{"compound": "LaZn2GaGe", "space_group": "Imm2", "system": "(010) surface, 8.6 Å film", "method": "HSE06", "remark": "doubtful: it includes the strain energy of another functional's geometry", "surface energy [J/m^2]": 0.89}
{"compound": "V₃Ag₂", "space_group": "I4/mmm", "system": "Fe(V) (8-fold site), 1 in 15", "method": "r2SCAN", "DOS within ~0.4 eV of EF [states/eV per atom]": 0.905}
{"compound": "Ca₂HfIr₃", "space_group": "P6₃/mmc", "system": "(101̄0) surface plane, 14.7 Å film", "method": "vdW-DF-C09", "remark": "doubtful", "DOS within ~0.2 eV of EF [states/eV per atom]": 0.652}
{"compound": "ilmenite CoTiO₃", "system": "(0001) surface plane, 9.2 Å film", "method": "rigid-ion Morse (force field)", "surface energy [J/m^2]": 0.98}
{"compound": "RbCuFCl₂", "space_group": "I4/mcm", "method": "HSE06", "DOS within ~0.2 eV of EF [states/eV per atom]": 0.148}
{"compound": "Mg2Zn3Al2", "system": "(010) film, about 10 Å thick (on the ordered crystal's own axes), with Cd for the outermost Mg", "method": "HSE06", "work function φ [eV]": 4.36}
{"compound": "orthorhombic CuGeO₃", "space_group": "Pmma", "system": "ultrathin sheet, 1 layer", "method": "HSE06+D3(BJ)", "remark": "not the ground state", "E_vac − E_VBM [eV]": 8.04}
{"compound": "ZnSnO₃", "space_group": "R3̄c", "method": "PBEsol+U", "electron effective mass [mₑ]": 0.20}
{"compound": "Ba₂Sr₂PbTe₅", "space_group": "Amm2", "method": "r2SCAN", "formation energy [eV atom⁻¹]": -1.74}
{"compound": "ordered Ge₁.₅Si₁.₅C₄", "space_group": "R3m", "system": "As(Ge) (site 2 of 3), 8.33% As", "method": "r2SCAN", "lattice constant a [Å]": 3.094, "lattice constant c [Å]": 52.92, "avg. dopant–NN distance (4 neighbors) [Å]": 1.915, "ΔV_atom/V_atom [%]": -0.008}
{"compound": "Ni₅PdAgBi", "space_group": "Amm2", "method": "PET-OMat-S (machine-learned potential)", "formation energy [eV atom⁻¹]": 0.15}
{"compound": "Sr₃Ga₄", "space_group": "Immm", "method": "PET-OMat-S (machine-learned potential)", "formation energy [eV atom⁻¹]": -0.44}